Calculated properties

optB86b-vdW+U run on LaMnSbO6 (No. 149), -2% isotropic strain within the (10-10) plane finished: magnetic moment per atom = 0.33 μB/atom